## tetragonal Fe3Ni (P4/mmm)
r2SCAN meta-GGA results
average Fe Bader charge: 0.11 e
average Ni Bader charge: -0.34 e

## Ca10Sn6F (I-42m)
r2SCAN meta-GGA results
average Ca Bader charge: 1.36 e
average Sn Bader charge: -2.11 e
average F Bader charge: -0.92 e

## monoclinic VFe3Co2 (C2/m)
r2SCAN meta-GGA results
average V Bader charge: 0.94 e
average Fe Bader charge: 0.01 e
average Co Bader charge: -0.48 e

## Pd4SbTe (Cmc21)
r2SCAN meta-GGA results
average Pd Bader charge: -0.19 e
average Sb Bader charge: 0.62 e
average Te Bader charge: 0.14 e

## tetragonal Co9Si4B2 (I-42m)
r2SCAN meta-GGA results
average Co Bader charge: -0.16 e
average Si Bader charge: 0.51 e
average B Bader charge: -0.29 e

## tetragonal Fe3NiAl4 (P4/mmm)
r2SCAN meta-GGA results
average Fe Bader charge: -0.96 e
average Ni Bader charge: -2.04 e
average Al Bader charge: 1.23 e

## monoclinic C5H11NO5 (Cc)
r2SCAN+rVV10 results
average C Bader charge: 0.79 e
average H Bader charge: 0.32 e
average O Bader charge: -1.26 e
average N Bader charge: -1.13 e

## rhombohedral Cs3ThU3Se8 (R-3m)
r2SCAN+rVV10 results
average Cs Bader charge: 0.79 e
average Th Bader charge: 2.20 e
average U Bader charge: 1.85 e
average Se Bader charge: -1.26 e

## monoclinic SnP2O6 (tin(II) metaphosphate) (C2/c)
r2SCAN meta-GGA results
average Sn Bader charge: 1.63 e
average P Bader charge: 3.87 e
average O Bader charge: -1.56 e

## orthorhombic SrRh (Cmcm)
r2SCAN meta-GGA results
average Sr Bader charge: 1.28 e
average Rh Bader charge: -1.28 e

## monoclinic La6RhSe3S2 (C2/m)
r2SCAN+rVV10 results
average La Bader charge: 1.55 e
average Rh Bader charge: -1.85 e
average Se Bader charge: -1.44 e
average S Bader charge: -1.56 e

## triclinic RbTl2MnBr6 (P1)
r2SCAN+U+rVV10 results
average Rb Bader charge: 0.85 e
average Tl Bader charge: 0.68 e
average Mn Bader charge: 1.44 e
average Br Bader charge: -0.61 e

## tetragonal LiThF5 (I41/a)
r2SCAN meta-GGA results
average Li Bader charge: 0.92 e
average Th Bader charge: 3.08 e
average F Bader charge: -0.80 e

## triclinic Cs2Hg3Sn2S8 (P-1)
r2SCAN+rVV10 results
average Cs Bader charge: 0.84 e
average Hg Bader charge: 0.53 e
average Sn Bader charge: 1.58 e
average S Bader charge: -0.81 e

## OsCl3 (R-3m)
r2SCAN+rVV10 results
average Os Bader charge: 1.12 e
average Cl Bader charge: -0.37 e

## Ba2ZnCoO2Te2 (P3m1)
r2SCAN+rVV10 results
average Ba Bader charge: 1.49 e
average Zn Bader charge: 0.78 e
average Co Bader charge: 0.74 e
average O Bader charge: -1.35 e
average Te Bader charge: -0.91 e

## monoclinic HfTi2Mn9 (C2/m)
r2SCAN meta-GGA results
average Hf Bader charge: 1.43 e
average Ti Bader charge: 1.22 e
average Mn Bader charge: -0.43 e

## tetragonal La2Pd4Pt2P (I4/mmm)
r2SCAN meta-GGA results
average La Bader charge: 1.64 e
average Pd Bader charge: -0.39 e
average Pt Bader charge: -0.84 e
average P Bader charge: -0.05 e

## orthorhombic Cu5ScS4 (Immm)
r2SCAN meta-GGA results
average Cu Bader charge: 0.51 e
average Sc Bader charge: 1.81 e
average S Bader charge: -1.09 e

## tetragonal Hf4IrCu (P4/mmm)
r2SCAN meta-GGA results
average Hf Bader charge: 0.83 e
average Ir Bader charge: -1.89 e
average Cu Bader charge: -1.18 e

## NiZr6Br15 (Im-3m)
r2SCAN+rVV10 results
average Ni Bader charge: -2.22 e
average Zr Bader charge: 1.94 e
average Br Bader charge: -0.63 e

## Pt4Sn5 (P63/mmc)
r2SCAN meta-GGA results
average Pt Bader charge: -1.03 e
average Sn Bader charge: 0.82 e

## hexagonal Zr4AuGaC2 (P-6m2)
r2SCAN meta-GGA results
average Zr Bader charge: 1.69 e
average Au Bader charge: -1.31 e
average Ga Bader charge: -1.11 e
average C Bader charge: -2.18 e

## USi2 (I41/amd)
r2SCAN meta-GGA results
average U Bader charge: 1.38 e
average Si Bader charge: -0.69 e